MgCu6Zn5 in P-3m1, #164
functional: DFT-r2SCAN
volume: 12.8 Å³/atom